formula, space group, case, method, magnetic moment [Bohr magnetons per atom]
MnCl2 (manganese(II) chloride), #4, with the lattice vectors of CrCl2, rVV10, 0.0
Ga2CoO6, #58, antiferromagnetic order between adjacent (001) planes, optB88-vdW, 0.0
TbPtAs, F-43m, -, LDA (VWN), 2.0
CoCsS2, #71, -1.5% equibiaxial strain in (100), SOGGA, 0.2